Task: estimate the DFT (r2SCAN) result for Mn5Pd6In [No. 10].
Answer: mean atoms-in-molecules (AIM) basin volume for Mn 11.7 Å3, mean atoms-in-molecules (AIM) basin volume for Pd 18.2 Å3 and mean atoms-in-molecules (AIM) basin volume for In 15.6 Å3

Q: What does DFT (r2SCAN) give for LaY9Sc2 [No. 123]?
A: The La 5d PDOS at E_F (states/eV/La atom) is 1.35, the La 4f PDOS at E_F (states/eV/La atom) is 0.15, the Y 4d PDOS at E_F (states/eV/Y atom) is 1.02 and the Sc 3d PDOS at E_F (states/eV/Sc atom) is 1.02.

Task: estimate the DFT (r2SCAN) result for CuAu5Zn6 [No. 71].
Answer: reflectivity at 450 nm 61 %, reflectivity at 550 nm 66 %, reflectivity at 633 nm 72 % and reflectivity at 650 nm 75 %

Task: estimate the r²SCAN+rVV10 result for C13H16O [Cc].
Answer: first-neighbor distance r(H–O) 0.98 Å, first-neighbor distance r(C–H) 1.08 Å and closest C–C contact distance 1.33 Å